compound & space group & case & functional & remark & result \\
\hline
VNiGe & P2_1/m, no. 11 & (010)-oriented surface, 12.1-Å-thick slab & r2SCAN & - & density of states within about 0.2 eV of the Fermi level 0.744 states/eV per atom \\
Hf5ZrN6 & Cm, no. 8 & neutral nitrogen monovacancy (site 4 of 6), pure-element reservoirs, 36-atom supercell & r²SCAN+D3(BJ) & - & formation energy 3.87 eV \\
La5Ru2Zn & Fmmm & neutral Zn vacancy, 32-atom cell, from the pure elements & PBEsol & doubtful: it relaxed to a cell whose proportions differ from the given one's by over 8% & formation energy 1.01 eV \\
Hf3Se & Cmcm & Sn substituting for Hf (15-fold site), 1 in 18 & optB88-vdW & - & density of states within about 0.4 eV of the Fermi level 0.663 states/eV per atom \\
Ta5Mo & P4/mmm, no. 123 & (110)-oriented surface, 6.9-Å-thick slab & r2SCAN & - & density of states within about 0.2 eV of the Fermi level 1.186 states/eV per atom \\
SrScSn & - & (100)-oriented film, thickness ≈ 7 Å, indices referred to the ordered cell, Mn substituted for the outermost Sc & rev-vdW-DF2 & - & work function 3.34 eV \\
NiBi & Cmcm, no. 63 & (100)-oriented surface, 7.4-Å-thick slab & HSE06 & - & density of states within about 0.2 eV of the Fermi level 0.560 states/eV per atom \\
Hf5Te4 & I4/m, no. 87 & tungsten at the hafnium position (13-fold site), 1-in-15 replacement & HSE06 & - & density of states within about 0.4 eV of the Fermi level 0.408 states/eV per atom \\
NaAgTl2F6 & R3, no. 146 & cadmium at the thallium position (6-fold site), 1-in-6 replacement & MS0 & - & calculated gap between filled and empty levels 0.839 eV \\
Y6MoSb2 & P-62m, no. 189 & (10-10)-oriented surface, 21.0-Å-thick slab & PET-MAD-S 1.6 (machine-learned potential) & - & surface energy 0.94 J/m2 \\
Ba4ZnO & Cmcm, no. 63 & (001)-oriented surface, 10.7-Å-thick slab & vdW-DF2 & - & work function 1.04 eV \\
AlSe & P63mc & sheet, 2 layers & BLYP+D3(BJ) & - & cleavage energy 0.56 J/m2 \\